When an O vacancy with added F near the interface of GeO2 on Ge(001) (0.4 Å into the amorphous GeO2 from interface 1) is calculated with DFT-r2SCAN (remark: one site in one model; one charge is only metastable; the same calculation in HSE06 missed its lab check), the transition level above valence band of Ge (0/-1) is 0.28 eV.

We ran DFT-r2SCAN on an O atom (bonded to 2 In and 2 Zn; 2.52 Å from the defect) at an O vacancy with one H 3.4 Å away (charge -1; as H on metal; the missing O was bonded to 3 In and 1 Zn; the metals nearest to the vacant site are In at 1.7 Å, In at 2.0 Å, In at 2.4 Å, In at 2.5 Å and Zn at 3.7 Å) in amorphous indium zinc oxide with an atomic In:Zn ratio of 5:1 (remark: not checked against measurements; a learned potential made the glass; the structure isn't a minimum in HSE06; it may ionize in a larger cell; metals trap two of the electrons, and in HSE06 such forms are almost never as stable as charge +1; without the cell's charged background, about 0.2 eV higher per unit of positive charge; with the core hole its sign may differ) and found that its initial-state O 1s binding-energy shift (relative to its element's mean in the defect-free film) is -0.55 eV and its initial-state O 1s binding-energy shift (relative to the same atom without the defect) is -0.15 eV.

We ran r2SCAN+rVV10 with HSE06 band edges on P(Te) in BiSbTe3 in P2/m (ordered alloy, Wyckoff 2n, coordinated by 1 Sb and 2 Bi at an average distance of 3.04 Å, most favourable growth limit, chemical potentials relative to the elemental phases of 0 eV (P) and -0.22 eV (Te)) (remark: an unsure finite-size correction; not checked against measurements) and found that its formation energy with Fermi level at valence band top (charge +1) is 1.51 eV, its formation energy with Fermi level at valence band top (charge -1) is 0.98 eV and its formation energy with Fermi level in mid gap is 0.67 eV.

We ran DFT-r2SCAN on CdS in P6_3mc (B4 structure, fully relaxed (pure) shear in the (0001)[1-100] system) and found that its distance between the Cd-S neighbours that the load stretches most (at 17.5% shear strain) is 2.573 Å, its distance between the Cd-S neighbours that the load stretches most (at 21% shear strain) is 2.587 Å, its distance between the Cd-S neighbours that the load stretches most (at 24.5% shear strain) is 2.606 Å, its distance between the Cd-S neighbours that the load stretches most (at 28% shear strain) is 2.632 Å, its distance between the Cd-S neighbours that the load stretches most (at 31.5% shear strain) is 2.672 Å and its distance between the Cd-S neighbours that the load stretches most (at 35% shear strain) is 2.749 Å.

We ran r2SCAN+rVV10 on the TiN(100)-supported Mg_5 cluster (bare support) (energetically preferred 3D or upright adsorption geometry) and found that its shortest Mg-Mg distance within the cluster is 2.94 Å, its shortest distance to a surface N atom is 2.16 Å, its net Hirshfeld spin moment on the cluster is 0.0 μB and its adhesion energy against the free cluster frozen in this shape (positive if bound) is 5.12 eV.

We ran DFT-r2SCAN on Mo migration by the interstitial mechanism in TaB2 in P6/mmm (remark: not checked against measurements; the ideal crystal is unstable in this method) and found that its migration barrier (within the (001) plane) is 2.74 eV, its upper bound on the migration barrier (in all three dimensions) is 3.15 eV, its solution energy at the highest saddle (against bulk Mo) is 12.18 eV, its energy of the true interstitial above the lowest form, where it takes a host atom's site is 1.75 eV and its migration barrier as a true interstitial, never resting on a host atom's site is 1.27 eV.

We ran ωB97M-V//r2SCAN+rVV10 on the ligand transfer F* + HCl → Cl* + HF, which hands Cl to the added Hf atom (originally bonded to 6 F) on HfF4(100) + 1 HfF4 unit (1.52 nm² surface cell) (remark: not checked against measurements) and found that its energy of the most strongly bound state found (relative to the separated reactants) is -0.67 eV and its reaction energy (from the most strongly bound state found to the separated products) is 0.92 eV.

We ran HISS on oxygen-vacancy–nitrogen complex near the interface of an amorphous ZrO2 film on amorphous SiO2 (at a depth of 1.2 Å in amorphous ZrO2 from interface 1) (remark: one site in one model; a metastable level in HSE06; the same calculation in HSE06 missed its lab check) and found that its transition level above valence band of amorphous ZrO2 (0/-1) is 2.57 eV.

When an O atom (bonded to 2 Ga and 1 Zn; 2.60 Å from the defect) at an O vacancy holding two H (charge 0; as two H on metals; the missing O was bonded to 2 Ga and 2 Zn; nearest metals Zn at 1.7 Å, Ga at 2.0 Å, Ga at 2.2 Å, Zn at 2.4 Å and Zn at 3.5 Å) in amorphous gallium zinc oxide with an atomic Ga:Zn ratio of 2:1 is calculated with HSE06 on r2SCAN geometries (remark: such values missed their lab check; a learned potential made the glass), the quadrupole coupling C_Q of ¹⁷O is 5.21 MHz.

We ran harmonic transition-state theory on optB88-vdW//rev-vdW-DF2 on the reaction Al(CH3)3* → Al(CH3)2* + CH3* on Al/Ni-terminated NiAl(110) precovered with 2.4 dmap per nm² (1.64 nm² cell, dmap: 1-dimethylamino-2-propoxide) (remark: the same calculation in rev-vdW-DF2 missed its lab check on clean surfaces' barriers; the layer rearranges into a higher form than its reference, and a lower one may exist; the layer rearranges into a lower form than its reference; the layer has a lower arrangement that the search missed; the saddle has no imaginary mode on a rigid slab) and found that its log10 of the backward rate constant in s⁻¹ (300 °C, per site at unit coverages) is 8.9.

When Os(Ir) in IrSi in Pnma is calculated with RPBE on r2SCAN geometries (remark: not checked against measurements), the solution energy (against bulk Os and bulk Ir) is 0.93 eV.

When Ga(Mg)-N(O) in rock-salt MgO (charge -1, spin 1/2, about C4v symmetry, nucleus: O with 6 Mg at 2.08 to 2.14 Å, 4.91 Å from the atom with the most spin, mean of 4 alike) is calculated with DD-PBE0 on HSE06 geometries (remark: this charge is never the stable one), the isotropic ¹⁷O hyperfine coupling a is -4.94 MHz, the axial ¹⁷O hyperfine coupling b (A∥ = a + 2b) is -0.26 MHz, the quadrupole coupling eQVzz/h of ¹⁷O is 0.37 MHz and the net spin on the atom (in its Voronoi cell) is 0.002 electrons.

When an In atom (bonded to 6 O; 3.92 Å from the defect) at an O vacancy (charge +2; the missing O was bonded to 2 In and 1 Ga; nearest metals Ga at 2.3 Å, In at 2.5 Å, In at 2.5 Å, Ga at 2.6 Å and In at 2.9 Å) in amorphous In-Ga oxide (In:Ga = 3:1) is calculated with LAK on r2SCAN geometries (remark: such values missed their lab check, which had only other elements; a learned potential made the glass), the quadrupole coupling C_Q of ¹¹⁵In is -175 MHz.

When a lone P ad-atom on Mo(100) is calculated with RPBE (remark: not checked against measurements), the adsorption energy from the free atom (negative if bound) is -6.360 eV.

We ran DFT-PBEsol on F in hcp Ru at the symmetric tilt grain boundary with boundary plane (10-13) and rotation axis [1-210] (1 solute atom per 0.67 nm²) (remark: only its sign in r2SCAN was checked against measurements) and found that its Rice-Wang change in the work of separation per solute atom (negative if embrittling) (solute at its most stable site on either fracture surface) is -4.21 eV.

We ran LDA on r2SCAN+rVV10 geometries on a shorted capacitor of wurtzite Al0.67Sc0.33N (0001) on Pt(111) and under Hf-ended HfN(111) (8 cation planes thick, ordered alloy with zigzag chains of the rarer cation, fcc Pt and rock-salt HfN strained to fit the film, abrupt single-domain model) (remark: not checked against measurements; a band edge may be pinned at the Fermi level; such voltages were far off in lab checks, mostly with the wrong sign) and found that its built-in voltage (top electron barrier minus bottom, at zero displacement field) is -1.19 V.